Computed values

KInSbH (R3m) | r2SCAN | average electron effective mass 0.09 m_0
BaAuO2 (110) (C2/m), 20.6 Å thick film | r2SCAN+D3(BJ)-ATM | electron work function 5.35 eV
HfTaC2 (001) (P4/nmm), 9.0 Å thick film | HSE06 | electron work function 3.27 eV
B8 baria, calcium substitutional on barium, site fraction 1/18 | HISS | computed width of the largest electronic gap close to E_F 4.480 eV | computed HOMO-LUMO gap 4.480 eV; vs expt.: undoped BaO (Fm-3m): band gap 4.2 eV (single crystal)
In5Se (Cm), (010) surface, 7.7 Å film | r2SCAN (remark: doubtful: it includes the strain energy of another functional's geometry) | γ_surf 0.27 J m-2
Y3Te2S2 (P-1) | r2SCAN | cell parameter a 4.034 Å | lattice constant b 6.967 Å | unit-cell edge length c 7.370 Å
SrLaIr4Ge4 (P4/mmm), silicon substitutional on germanium (site 1 of 2), site fraction 1/16 | HSE12s | DOS near E_F (about ±0.4 eV) 0.293 states/eV per atom
IrPt11Pd8Si10 (C2) | AM05 | DOS near E_F (about ±0.4 eV) 0.379 states/eV per atom
yttrium tetraboride (P4/mbm), lutetium substitutional on yttrium, site fraction 1/8 | MVS | DOS near E_F (about ±0.4 eV) 0.108 states/eV per atom
CaYAgAl (F-43m) | r2SCAN+SOC | DOS near E_F (about ±0.4 eV) 0.519 states/eV per atom
Zr3Fe2CoGa3 (P-6) | MACE-MPA-0 (machine-learned potential) | volume 15.7 Å3/atom
In3Al2N4As (11-20) (R3m), 3.5 Å thick film | SCAN+rVV10 | computed smallest direct gap 1.764 eV
Y2Sc2GaN5 (R-3m), neutral N vacancy (next to 6 Y), 30-atom cell, from the pure elements | TM (remark: doubtful: it includes the strain energy of another functional's geometry) | ΔE_f 3.80 eV
CaYCu2Ga4 (010) (Amm2), 10.6 Å thick film | HSEsol | electron work function 3.95 eV
In4PAs3 (Cm) | r2SCAN | cell parameter a 14.20 Å | lattice constant b 4.285 Å | unit-cell edge length c 7.416 Å | ρ 5.342 g cm⁻³ | mean NN distance 2.602 Å | conventional unit cell angle β 100.1 °
Ca2MoN3 (001) (P-1), 11.8 Å thick film | r2SCAN+D3(BJ) | γ_surf 1.17 J m-2
NbAu3 (P4/mmm), zinc substitutional on gold (next to 8 Au and 4 Nb), site fraction 1/24 | PBEsol | substitutional energy -0.03 eV
RhPtSi (F-43m), aluminum substitutional on platinum, site fraction 1/8 | HISS | DOS near E_F (about ±0.4 eV) 0.176 states/eV per atom
CdZn2S2Se (R3m), neutral missing zinc atom (next to 3 S and 1 Se), 24-atom simulation cell | r2SCAN | average nearest-neighbor outward relaxation at the defect site -0.038 Å | largest host-atom relaxation distance 0.222 Å
Ba2MgF6 (I4/mmm) | HSE12s+SOC | average electron effective mass 0.65 m_0
KLiBr2 (Cmcm), (010) surface, 14.5 Å film | HSE06 | mean NN distance 2.703 Å | film thickness (nucleus to nucleus) 13.09 Å | shortest interatomic distance d_min 2.442 Å
SrRh2Zn, (11-20) film, ca. 11 Å thick, in the ordered crystal's own setting, outermost Rh sites occupied by Ir | LDA | DOS near E_F (about ±0.2 eV) 0.907 states/eV per atom
NaLiTe (100) (P4/nmm), 11.2 Å thick film | sX-LDA (remark: doubtful: it includes the strain energy of another functional's geometry) | γ_surf 0.45 J m-2
ZrTiSn (I4/mmm) | HISS (remark: doubtful) | magnetic moment per atom 0.43 μ_B/atom
Cs3TlGa2O6 (C2/m) | PBEsol | ΔE_f -1.35 eV atom⁻¹
AuBiSbF12 (P1) | LDA | DOS near E_F (about ±0.4 eV) 0.176 states/eV per atom
Pd2Pt5Au3Ag (Cm) | PET-OMat-S (machine-learned potential) | K_0 176 GPa
Cr3Ge (Pm-3n), antimony substitutional on germanium, site fraction 1/8 | OFR2 | DOS near E_F (about ±0.4 eV) 0.797 states/eV per atom
Ga3Al5P5As3 (Cm), cadmium substitutional on gallium (site 3 of 3), site fraction 1/6 | PET-OMAD-S (machine-learned potential) | substitutional energy 1.28 eV
Hf4SeS (P-6m2), neutral missing sulfur atom, 24-atom simulation cell | HSE06 | DOS near E_F (about ±0.4 eV) 0.403 states/eV per atom
Ir7Al (Fm-3m), zinc substitutional on aluminum, site fraction 1/4 | HSE06 | substitutional energy 1.69 eV
InGa4P4As (010) (Cm), 3.9 Å thick film | r2SCAN | γ_surf 0.63 J m-2